Calculations on CdS in F-43m (in tension along [111], other stresses relaxed) with r2SCAN yield an energy relative to the unstrained structure at 1% tensile strain of 0.6 meV/atom, an energy relative to the unstrained structure at 2.5% tensile strain of 3.5 meV/atom, an energy relative to the unstrained structure at 5% tensile strain of 14.0 meV/atom, an energy relative to the unstrained structure at 7.5% tensile strain of 31.6 meV/atom, an energy relative to the unstrained structure at 10% tensile strain of 56.1 meV/atom and an energy relative to the unstrained structure at 12.5% tensile strain of 87.2 meV/atom.
With r2SCAN+rVV10, we obtain for HfO2 + 6.25 at.% Ba + 6.25 at.% Mo (cation basis), orthorhombic Pbca, antipolar (no applied stress, one SQS realization with cell contents Hf28Ba2Mo2O64) a cell volume divided by the number of cation sites of 33.74 Å3.
With ωB97M-V/C-PCM//B3LYP-D4, we obtain for the aqueous cleavage of the Zn-O bond of Zn(OH)(H2O)2-OIn(OH)2(H2O) (a cluster model of an oxide of In, Ga, Zn or Sn, such as IGZO or ITO) by oxalic acid (3 further explicit waters, etchant at 1 mol/L, a path on which the metal first binds the new group) (remark: this method missed its lab check; the metal has fewer neighbors than in many solids, so may react far more easily than its film; the metal may hold too few waters; ωB97M-V's barriers on metals are below measured ones; forms with a further bridge, which can be much lower, were left out) a Gibbs free energy barrier at 25 °C (largest rise from the reactants or any preceding minimum) of 24.3 kJ/mol and a log10(k_Eyring/s⁻¹) per bond at 25 °C with 1 mol/L etchant of 8.5.
With RPBE//rev-vdW-DF2, we obtain for the reaction CH3CH2I* → CH2CH2I* + H* on Ir(111) precovered with 2.5 Me-amd per nm² (1.61 nm² cell, Me-amd: N,N'-dimethylacetamidinate) (remark: not checked against measurements) a ΔE_rxn (species adsorbed separately) of 0.10 eV.
Calculations on the decomposition of Si2H6* into SiH3SiH2* and H* over Ni/Si-terminated NiSi(010) (lattice constants ordered b < a < c) with r2SCAN+rVV10//rev-vdW-DF2 (remark: not checked against measurements; an adsorbate has partly split) yield a ΔE_rxn (species adsorbed separately) of -0.91 eV.
Calculations on the aqueous cleavage of the Si-H bond of Si(SiH3)2(OH)-H (a cluster model of silicon) by water (helped by H3PO4) (3 further explicit waters, etchant at 1 mol/L, associative path) with B3LYP-D4/C-PCM (remark: this method missed its lab check) yield a Gibbs free energy increase at 25 °C between the two points that define the ωB97M-V barrier of 112.7 kJ/mol.
Calculations on intact adsorbed Mo(CO)6 on pristine β-Si3N4(0001) (θ = 0.67 nm⁻²) with r2SCAN on r2SCAN+rVV10 geometries (remark: the surface is metastable, as it has a lower form; at best metastable, as a reacted form is lower) yield an adsorbate-induced vacuum level shift relative to the adsorbate-free surface of -0.10 eV.
Calculations on the F_O-Sr_La associate in A-La2O3 (charge +1, spin 1/2, on the O site with 6 La at a mean 2.73 Å, about C1 symmetry, nucleus: La with 7 O at 2.29 to 2.82 Å, 2.82 Å from the atom with the most spin) with r2SCAN on HSE06 geometries (remark: a lower, rearranged state exists) yield a site spin magnetisation (Voronoi-cell integration) of -0.001 electrons.
With harmonic transition-state theory on optB88-vdW//rev-vdW-DF2, we obtain for the reaction Ti(CH3)2Cp2* → Ti(CH2)(CH3)Cp2* + H* on Si-terminated C54-TiSi2(111) precovered with 2.8 (Cp) per nm² (supercell area of 1.82 nm²) (remark: the same calculation in rev-vdW-DF2 missed its lab check on clean surfaces' barriers; the layer rearranges into a higher form than its reference, and a lower one may exist; any barrier to entering the layer is left out; may be too fast, as any rise to the separated fragments isn't counted) a log10(s_r) at 300 °C, with s_r the reactive sticking coefficient without blocking by the layer of -6.5.
With RPBE//rev-vdW-DF2, we obtain for the reaction AlH3(N(CH3)3)* → AlH3* + N(CH3)3* on Al/Ni-terminated NiAl(110) precovered with 2.1 PF3 per nm² (supercell area of 0.94 nm²) (remark: only an estimate, as no saddle converged; the clean surface's value is doubtful) a transition-state energy relative to that on the clean surface, both referenced to the gas phase of 0.09 eV.
Calculations on the elementary step MoCl4* → MoCl3* + Cl* on CO-covered Mo(110) with 10.7 preadsorbed CO per nm² (supercell area of 1.12 nm²) with RPBE//rev-vdW-DF2 (remark: it may split as it lands; a ligand has nearly left the adsorbed molecule; the saddle has no imaginary mode on a rigid slab; the reactant is unbound in this method, so this means little) yield an energy barrier for the surface reaction from the adsorbed initial state of 1.92 eV.
Calculations on the Re_Zn defect in cubic ordered Mg0.125Zn0.875Se in F-43m, cubic (ordered alloy, Wyckoff position 4b, coordinated by 4 Se at an average distance of 2.47 Å) with DD-RSH-CAM yield a lowest value of q among the stable charge states of 0.00 e.